[PBEsol+SOC] Ti₂Pd₄Ni₂B (I4/mmm): density of states N(E) averaged over approximately EF ± 0.2 eV = 1.454 states/eV per atom, maximum spin magnetic moment on a single atom = 0.626 μB, largest single-atom μ_orb (magnitude) = 0.007 μB
[LDA] SnGe4Si7 (Cm), -2% biaxial strain in the (010) plane: E_strain = 10.20 meV atom⁻¹, mean in-plane stress σ∥ (positive = tensile) = -3.780 GPa
[PET-MAD-S 1.6 (machine-learned potential)] SrAg4 (I4/mmm), -1.6% biaxial strain in the (100) plane: E_strain = 1.474 meV atom⁻¹, mean in-plane stress σ∥ (positive = tensile) = -0.635 GPa
[r2SCAN+D3(BJ)] Mg₄Au₃Sn (R3̄m), same cell size and shape as Mg₄Au₃Ga: density of states N(E) averaged over approximately EF ± 0.2 eV = 0.264 states/eV per atom